Simulation summary

Compound  Space group  System  Method  Remark  Surface energy [J/m^2]
GePt2SiTi2(11-20) slab  R3m  thickness t = 6.2 Å  r2SCAN  doubtful: it includes the strain energy of another functional's geometry  2.21
ilmenite-type NiO3Ti(10-11) slab  -  thickness t = 8.4 Å  PBE  -  1.07